First-principles data

With r²SCAN+D3(BJ), we obtain for AlCu2Pt4Ru in P4/mmm a DOS within ~0.4 eV of EF of 0.847 states/eV per atom. With r2SCAN, we obtain for a neutral Bi-on-Pt antisite defect in BiPt2Sn in P-6m2 (32-atom cell, chemical potentials of the pure elements) a defect formation enthalpy ΔHf of 2.8 eV. With HSE06, we obtain for a substitutional In impurity at the Pd site in Ba8CuPd3 in R-3m (1 of 6 replaced) (remark: doubtful: it includes the strain energy of another functional's geometry) a substitutional energy of 1.4 eV. Calculations on a neutral Ti-on-Sc antisite defect (site 3 of 3) in N8Sc5Ti3 in R-3m (32-atom supercell) with PBEsol yield a DOS within ~0.4 eV of EF of 0.274 states/eV per atom. Calculations on a substitutional Te impurity at the Se site (site 1 of 3) in Mo2Nb2S5Se3 in P1 (1 of 6 replaced) with rVV10 yield a substitutional energy of 0.7 eV. Calculations on Cd2HgS3 in Cmc21 with PBEsol yield a formation enthalpy of -0.5 eV/atom. With rVV10, we obtain for Mo4S10Ta in Cm a calculated band gap Eg of 0.0 eV. With r2SCAN, we obtain for a neutral W-on-Mo antisite defect in Mo3W in Pm-3n (32-atom supercell) a DOS within ~0.4 eV of EF of 0.543 states/eV per atom.